r2SCAN and r2SCAN+rVV10 predicts that MgZn3Te4 (I-42m) has a refractive indices for light polarised (across c) of 2.647 and a refractive indices for light polarised (along c) of 2.640. r2SCAN meta-GGA gives SrAu₂GeSe₂S₂ (C2) a refractive indices for light polarised (along b) of 2.417, a refractive indices for light polarised (at θ = 60° from z and φ = 0° from x) of 2.590 and a refractive indices for light polarised (at θ = 30° from z and φ = 180° from x) of 2.780. r2SCAN meta-GGA gives SrAs₂O₄ (C2) a refractive indices for light polarised (at θ = 23° from z and φ = 180° from x) of 1.721, a refractive indices for light polarised (at θ = 67° from z and φ = 0° from x) of 1.756 and a refractive indices for light polarised (along b) of 1.860. r2SCAN meta-GGA gives BaAl4S7 (Pmn21) a refractive indices for light polarised (along a) of 2.134, a refractive indices for light polarised (along b) of 2.129 and a refractive indices for light polarised (along c) of 2.134. r2SCAN meta-GGA gives MgCdSe₂ (Pmc2₁) a refractive indices for light polarised (along a) of 2.262, a refractive indices for light polarised (along b) of 2.253 and a refractive indices for light polarised (along c) of 2.273. r2SCAN meta-GGA gives Sr₄OI₆ (P6₃mc) a refractive indices for light polarised (across c) of 1.979 and a refractive indices for light polarised (along c) of 1.980. r2SCAN and r2SCAN+rVV10 predicts that Tl₂HgSnSe₄ (I4̄2m) has a refractive indices for light polarised (across c) of 2.964 and a refractive indices for light polarised (along c) of 3.197. r2SCAN meta-GGA predicts that BiGaS₃ (Ama2) has a refractive indices for light polarised (along a) of 2.799, a refractive indices for light polarised (along b) of 2.342 and a refractive indices for light polarised (along c) of 2.684.